First-principles data

Formula	Case	Method	Remark	Result
H-covered AlN(000-1)	reaction SiH4(g) + H* → SiH3* + H2(g) (exchange with a surface group; the molecule's H atom bonds to the surface group's H atom, and the rest of the molecule stays on the surface) at a surface N atom, H on three top atoms in four, 1.00 nm² cell	r²SCAN+rVV10	not checked against measurements	adsorption energy before reaction (negative if bound) -0.36 eV; reaction energy (from the separated reactants to the separated products) -0.31 eV; reaction energy (from the separated reactants to the adsorbed products, before desorption) -0.41 eV; desorption energy of the gaseous product 0.10 eV
F-terminated Si(100)-(2×1), one F per dimer atom	etch step (*Si)2(*SiF)GeF + HF(g) → (*Si)(*SiF)GeF2 + *SiH (HF breaking the Ge-Si back bond; Ge in place of the reacting Si atom), lateral cell area of 1.18 nm²	rev-vdW-DF2//r²SCAN+rVV10	r2SCAN+rVV10 missed its lab check on barriers	activation barrier (from the adsorbed state) 1.76 eV; transition-state energy (relative to the separated reactants) 1.26 eV; reverse barrier 1.15 eV
gaseous [CuCl]2	name: copper monochloride dimer	binary-encounter-Bethe (BEB) theory on Hartree-Fock orbitals with an ωB97M-V threshold	not checked against measurements; Hartree-Fock's electronic state may differ from DFT's	total electron-impact ionization cross section at 70 eV 10.8 Å²; total electron-impact ionization cross section at 100 eV 11.3 Å²; total electron-impact ionization cross section at 200 eV 10.3 Å²; total electron-impact ionization cross section at 500 eV 7.06 Å²; total electron-impact ionization cross section at 1000 eV 4.62 Å²
the gas-phase dissociative ionization e⁻ + PtHMe3 → PtMe3 + H⁺ + 2 e⁻	-	PBE0-D3(BJ)//ωB97X-D3(BJ)	not checked against measurements	thermochemical threshold energy at 0 K 15.88 eV